Computed values

compound & space group & case & functional & result \\
\hline
tetragonal Au$_5$AgZn$_4$ & P4/mmm & - & PBEsol & wavenumber of the lowest-lying optical phonon at the Brillouin zone centre (negative if imaginary) 36.62 1/cm \\
rhombohedral Bi$_2$Sb$_2$Te$_3$(11$\bar{2}$0) slab & R$\bar{3}$m & 8.7 Å slab & HISS & calculated E$_g$ 0.42 eV \\